DFT results

| formula | space group | case | method | remark | specific surface energy [J/m²] |
|---|---|---|---|---|---|
| Cs2Cu3Au3S4 | P-1 | (001) surface | r2SCAN+rVV10 | - | 0.29 |
| Zn3BeO4 | Pmn21 | (100) surface | DFT (r2SCAN) | - | 1.20 |
| ZnGa3ON3 | P1 | (010) surface | DFT (r2SCAN) | - | 1.43 |
| (100) CsAcO2 surface | P4/nmm | - | r2SCAN+rVV10 | - | 0.47 |
| (0001) CoIr2 surface | P63/mmc | - | DFT (LDA) | - | 2.43 |
| (221) TiFe3Co8Ge4 surface | Pm-3m | - | DFT (r2SCAN) | - | 2.39 |
| (013) PtGa surface | Pnma | - | DFT (r2SCAN) | - | 1.28 |
| FeMoN2 | P63/mmc | (10-11) surface | DFT (r2SCAN) | - | 2.37 |
| Mg6Sb2Te3 | Imm2 | (010) surface | r2SCAN+rVV10 | - | 0.49 |
| NaInO2 (sodium indate) | R-3m | (10-14) face | DFT (r2SCAN) | - | 0.79 |
| (01-13) Sb4Te3Se6 surface | P-3m1 | - | r2SCAN+rVV10 | - | 0.23 |
| (0001) CsHf2PTe2 surface | P-3m1 | - | r2SCAN+rVV10 | - | 0.43 |
| (10-1) Cd23PtSe24 surface | P-1 | - | DFT (r2SCAN) | - | 0.35 |
| (011) MgInAs surface | P21/m | - | DFT (r2SCAN) | - | 0.39 |
| (110) half-Heusler yttrium platinum antimonide surface | - | - | DFT (r2SCAN) | - | 1.24 |
| (10-10) BiSc3(BO3)4 surface | R32 | - | DFT (r2SCAN) | - | 1.20 |
| (010) BiSbO3 surface | Pna21 | - | DFT (r2SCAN) | - | 0.37 |
| (100) CaSi4O9 surface | C2/m | - | DFT (r2SCAN) | - | 0.51 |
| Ta2Ga2C | P63/mmc | (10-10) surface | DFT (r2SCAN) | - | 1.71 |
| (001) CsCu2Sb surface | P4/nmm | - | r2SCAN+rVV10 | - | 0.16 |
| (114) HfNi3 surface | I4/mmm | spin-unpolarized | DFT (r2SCAN) | - | 2.26 |
| GeNb4Se8 | R3m | (0001) surface | r2SCAN+rVV10 | - | 0.24 |
| D023 MnPd3 | I4/mmm | (116) surface | DFT (r2SCAN) | - | 1.66 |
| Heusler Pd2ZrAl | Fm-3m | (331) surface | DFT (r2SCAN) | - | 1.67 |
| (0001) Ni2Ir11HgSn12Bi2 surface | R-3m | spin-unpolarized | DFT (r2SCAN) | - | 0.38 |
| (11-22) Mg3BeGa5 surface | P321 | - | DFT (r2SCAN) | - | 0.90 |
| Hf3Ta2Si3N | P63/mcm | (11-21) surface | DFT (r2SCAN) | - | 2.47 |
| (001) Y3MgN3 surface | P4/mmm | - | DFT (r2SCAN) | - | 0.78 |
| (001) Ba3Sc2Te2O12 surface | P42/mcm | - | DFT (r2SCAN) | may be polar | 1.25 |
| (110) Cs2GaAlSe4 surface | C2/c | - | DFT (r2SCAN) | - | 0.31 |
| (011) Zr12Ni13Si11 surface | Pm | spin-unpolarized | DFT (r2SCAN) | - | 2.17 |
| Ca8Ga12O25(O2) | R3m | (01-12) surface | DFT (r2SCAN) | may be polar | 1.29 |